When AgLa2 [P4/mmm] is calculated with DFT-PBEsol, the formation energy per atom is -0.14 eV atom⁻¹.
We ran DFT-r2SCAN on Sc3GaInN5 [Imm2] and found that its formation energy per atom is -1.28 eV atom⁻¹.
We ran MS2 on Zn7P [Fm-3m] (remark: doubtful: it includes the strain energy of another functional's geometry) and found that its formation energy per atom is 0.12 eV atom⁻¹.
When Ti5Mo [P-1] is calculated with DFT-r2SCAN, the formation energy per atom is -0.03 eV atom⁻¹.
We ran DFT-PBEsol on Sc2PtPd [P4/mmm] and found that its formation energy per atom is -1.06 eV atom⁻¹.
When SrPt3Sn2 [P6/mmm] is calculated with DFT-HSE06, the formation energy per atom is -0.77 eV atom⁻¹.
We ran DFT-HSE06 on SrAgPdGe2 [I-4m2] and found that its formation energy per atom is -0.53 eV atom⁻¹.
When germanium phosphide [P-3m1] is calculated with RPA@r²SCAN (remark: doubtful: it includes the strain energy of another functional's geometry), the formation energy per atom is 0.02 eV atom⁻¹. As measured, GeP (C2/m) has a formation enthalpy of -21 kJ/mol, or -0.109 eV/atom (298.15 K).
We ran DFT (LDA) on ZnAl2SnO6 [P-3m1] (remark: doubtful: it includes the strain energy of another functional's geometry) and found that its formation energy per atom is -2.41 eV atom⁻¹.
We ran DFT-r2SCAN on In3Ga3P4Sb2 [P3m1] and found that its formation energy per atom is -0.28 eV atom⁻¹.
We ran DFT-PBEsol on Rb3BiF6 [R3] and found that its formation energy per atom is -2.64 eV atom⁻¹.
When Zr2MoTiSi4 [Pm] is calculated with DFT-PBEsol, the formation energy per atom is -0.75 eV atom⁻¹.
When Na2HgBr2I2 [P1] is calculated with PET-OMat-S (machine-learned potential), the formation energy per atom is -1.07 eV atom⁻¹.
We ran PET-OMat-S (machine-learned potential) on Ba2Au3Ga [Pmm2] and found that its formation energy per atom is -0.70 eV atom⁻¹.
When Ba4AsSe2F [P2/m] is calculated with DFT-r2SCAN, the formation energy per atom is -2.29 eV atom⁻¹.
We ran AM05 on AuGeBi [P3m1] (remark: doubtful: it includes the strain energy of another functional's geometry) and found that its formation energy per atom is 0.05 eV atom⁻¹.